With r²SCAN+U, we obtain for the (02-21) surface of rhombohedral BiFeO3 (R3c) an energy change upon CO adsorption on a metal or metalloid ion of -0.35 eV.
With r²SCAN+U, we obtain for the (112̄0) surface plane of molybdenum(III) oxide (Mo₂O₃) (R3̄c, rhombohedral) (on: cation) an energy change upon CO adsorption on a metal or metalloid ion of -1.31 eV.